Simulation summary

Task: estimate the r²SCAN result for a Zn atom occupying an Al lattice site (site 1 of 3) in GaAlPSb (space group #6) (substituted fraction x = 1/12).
Answer: cell parameter a 7.104 Å, unit-cell parameter b 4.078 Å, cell length c 10.10 Å, average distance from the dopant site to its 4 nearest neighbors 2.477 Å and change in average atomic volume -0.451 %

Q: What does r²SCAN give for a Nb atom occupying a Cd lattice site in wurtzite cadmium(II) selenide (doped with 5.56% niobium)?
A: The cell parameter a is 4.354 Å, the cell length c is 7.071 Å, the average distance from the dopant site to its 4 nearest neighbors is 2.583 Å and the change in average atomic volume is 0.309 %.

Task: estimate the GGA-PBEsol result for a 2D slab of MgSn<sub>3</sub>O<sub>4</sub>.
Answer: cell parameter a 3.852 Å, average nearest-neighbor distance ⟨d<sub>NN</sub>⟩ 2.138 Å, distance between the outermost atomic planes 6.982 Å and mean bond length at the Mg site for 4-fold coordination 1.969 Å

Task: estimate the r²SCAN result for Ta<sub>3</sub>Mn (space group #223).
Answer: cell parameter a 5.067 Å

Task: estimate the r²SCAN result for Ag4Zn2Ga5 (space group C2/m).
Answer: cell parameter a 19.61 Å, unit-cell parameter b 2.950 Å, cell length c 6.497 Å, theoretical density 8.248 g cm⁻³, average nearest-neighbor distance ⟨d<sub>NN</sub>⟩ 2.726 Å and interaxial angle β in the conventional cell 102.7 °

Q: What does r²SCAN give for a Pt atom occupying an Au lattice site in Y<sub>3</sub>Au<sub>2</sub>Al<sub>3</sub> (space group #189) (doped with 16.7% platinum)?
A: The cell parameter a is 7.246 Å, the cell length c is 3.920 Å, the average distance from the dopant site to its 9 nearest neighbors is 2.885 Å and the change in average atomic volume is -0.659 %.

Q: What does r²SCAN give for a Ge atom occupying an Al lattice site in LaZn<sub>2</sub>Al<sub>2</sub> (space group #139) (substituted fraction x = 1/10)?
A: The cell parameter a is 4.251 Å, the cell length c is 10.90 Å, the average distance from the dopant site to its 4 nearest neighbors is 2.598 Å and the change in average atomic volume is -0.264 %.

Q: What does r²SCAN give for Sr<sub>3</sub>Ca<sub>4</sub> (space group #139)?
A: The cell parameter a is 4.658 Å and the cell length c is 31.38 Å.